DFT results

ordered Ba1.75Ca0.25NbVO6 (Cm), element: Ca | harmonic phonons (r²SCAN+U, with PBEsol+U's Born charges) | lowest q = 0 optical phonon wavenumber at the r2SCAN+U level (negative for an unstable mode) 30 cm^-1 | highest Γ-point phonon frequency without LO-TO splitting (r2SCAN+U) 766 cm^-1 | minimum phonon frequency over cell-doubling q-points calculated with r2SCAN+U (negative values indicate imaginary modes) 32 cm^-1 | wavenumber of the largest imaginary mode at the r²SCAN+U level (written as negative, 0 if absent) 0 cm^-1 | phonon ω_max (r2SCAN+U) 766 cm^-1 | average phonon frequency (r2SCAN+U) 315 cm^-1
Ti2PbO5 (Pmmn) | r²SCAN+U, harmonic | lowest q = 0 optical phonon wavenumber at the r2SCAN+U level (negative for an unstable mode) 32 cm^-1 | highest Γ-point phonon frequency without LO-TO splitting (r2SCAN+U) 866 cm^-1 | minimum phonon frequency over cell-doubling q-points calculated with r2SCAN+U (negative values indicate imaginary modes) 8 cm^-1 | wavenumber of the largest imaginary mode at the r²SCAN+U level (written as negative, 0 if absent) 0 cm^-1 | phonon ω_max (r2SCAN+U) 948 cm^-1 | average phonon frequency (r2SCAN+U) 351 cm^-1
ScPO4 (Pnma) | r²SCAN+U, harmonic | lowest q = 0 optical phonon wavenumber at the r2SCAN+U level (negative for an unstable mode) 66 cm^-1 | highest Γ-point phonon frequency without LO-TO splitting (r2SCAN+U) 1244 cm^-1 | minimum phonon frequency over cell-doubling q-points calculated with r2SCAN+U (negative values indicate imaginary modes) 44 cm^-1 | wavenumber of the largest imaginary mode at the r²SCAN+U level (written as negative, 0 if absent) 0 cm^-1 | phonon ω_max (r2SCAN+U) 1252 cm^-1 | average phonon frequency (r2SCAN+U) 497 cm^-1
monoclinic V2O3 | harmonic phonons (r²SCAN+U, with PBEsol+U's Born charges) | lowest q = 0 optical phonon wavenumber at the r2SCAN+U level (negative for an unstable mode) 221 cm^-1 | highest Γ-point phonon frequency without LO-TO splitting (r2SCAN+U) 651 cm^-1 | minimum phonon frequency over cell-doubling q-points calculated with r2SCAN+U (negative values indicate imaginary modes) 130 cm^-1 | wavenumber of the largest imaginary mode at the r²SCAN+U level (written as negative, 0 if absent) 0 cm^-1 | phonon ω_max (r2SCAN+U) 697 cm^-1 | average phonon frequency (r2SCAN+U) 389 cm^-1
double perovskite NbCoSr2O6 (Fm-3m) | r²SCAN+U, harmonic | lowest q = 0 optical phonon wavenumber at the r2SCAN+U level (negative for an unstable mode) 43 cm^-1 | highest Γ-point phonon frequency without LO-TO splitting (r2SCAN+U) 845 cm^-1 | minimum phonon frequency over cell-doubling q-points calculated with r2SCAN+U (negative values indicate imaginary modes) 86 cm^-1 | wavenumber of the largest imaginary mode at the r²SCAN+U level (written as negative, 0 if absent) 0 cm^-1 | phonon ω_max (r2SCAN+U) 847 cm^-1 | average phonon frequency (r2SCAN+U) 347 cm^-1
NiTeO3 (Pnma) | harmonic phonons (r²SCAN+U, with PBEsol+U's Born charges) | lowest q = 0 optical phonon wavenumber at the r2SCAN+U level (negative for an unstable mode) 100 cm^-1 | highest Γ-point phonon frequency without LO-TO splitting (r2SCAN+U) 696 cm^-1 | minimum phonon frequency over cell-doubling q-points calculated with r2SCAN+U (negative values indicate imaginary modes) 64 cm^-1 | wavenumber of the largest imaginary mode at the r²SCAN+U level (written as negative, 0 if absent) 0 cm^-1 | phonon ω_max (r2SCAN+U) 719 cm^-1 | average phonon frequency (r2SCAN+U) 327 cm^-1
ZrMoO4 (I41/amd) | harmonic phonons (r²SCAN+U, with PBEsol+U's Born charges) | lowest q = 0 optical phonon wavenumber at the r2SCAN+U level (negative for an unstable mode) -63 cm^-1 | highest Γ-point phonon frequency without LO-TO splitting (r2SCAN+U) 687 cm^-1 | minimum phonon frequency over cell-doubling q-points calculated with r2SCAN+U (negative values indicate imaginary modes) 79 cm^-1 | wavenumber of the largest imaginary mode at the r²SCAN+U level (written as negative, 0 if absent) -63 cm^-1 | phonon ω_max (r2SCAN+U) 693 cm^-1
BiFeB2O6 (R-3) | harmonic phonons (r²SCAN+U, with PBEsol+U's Born charges) | lowest q = 0 optical phonon wavenumber at the r2SCAN+U level (negative for an unstable mode) 116 cm^-1 | highest Γ-point phonon frequency without LO-TO splitting (r2SCAN+U) 1236 cm^-1 | minimum phonon frequency over cell-doubling q-points calculated with r2SCAN+U (negative values indicate imaginary modes) 51 cm^-1 | wavenumber of the largest imaginary mode at the r²SCAN+U level (written as negative, 0 if absent) 0 cm^-1 | phonon ω_max (r2SCAN+U) 1336 cm^-1 | average phonon frequency (r2SCAN+U) 498 cm^-1
Cr7BiNd8O24 (P-1) | harmonic phonons (r²SCAN+U, with PBEsol+U's Born charges) | lowest q = 0 optical phonon wavenumber at the r2SCAN+U level (negative for an unstable mode) 71 cm^-1 | highest Γ-point phonon frequency without LO-TO splitting (r2SCAN+U) 704 cm^-1 | minimum phonon frequency over cell-doubling q-points calculated with r2SCAN+U (negative values indicate imaginary modes) 52 cm^-1 | wavenumber of the largest imaginary mode at the r²SCAN+U level (written as negative, 0 if absent) 0 cm^-1 | phonon ω_max (r2SCAN+U) 719 cm^-1 | average phonon frequency (r2SCAN+U) 331 cm^-1